DFT results

LAK predicts that wurtzite cadmium selenide in P6$_{3}$mc has a lattice parameter a of 4.408 angstrom and a cell length c of 7.203 angstrom. When it is measured, a = 4.3 Å (hexagonal, point group 6mm, single crystal).